We ran r2SCAN+rVV10 on a film of cubic YP(100) on cubic TiC(100) and found that its work of separation is 1.14 J/m², its shortest distance across is 1.86 Å and its contact potential is -0.445 eV.